| Crystal | Case | Theory | Remark | Result |
|---|---|---|---|---|
| gaseous TiCp(NH2)3⁺ | doublet, rearranged, cation of: triamido(cyclopentadienyl)titanium | ωB97X-D3(BJ) | - | minimum Ti-C distance 2.459 angstrom; minimum Ti-N distance 1.878 angstrom |
| 0.50 ML O/W(110) in the (2×1) phase (3-fold hollow sites) | reaction HfCp(NMe2)3 → C11H22HfN3* + H* (by C-H scission, on the surface's metal atoms; HfCp(NMe2)3 = (cyclopentadienyl)tris(dimethylamido)hafnium), 1.13 nm² supercell | rev-vdW-DF2//r²SCAN+rVV10 | not checked against measurements | ΔE_rxn (separated reactants → adsorbed products) -1.50 eV |